Simulation summary

Compound, Space group, Theory, Result
SrLiSCl, P4/mmm, DFT (r2SCAN), E_f -2.15 eV atom⁻¹
Hg4Mg6Sr5P10, C2/m, DD-r2SCANH with spin-orbit coupling, calculated bandgap 1.53 eV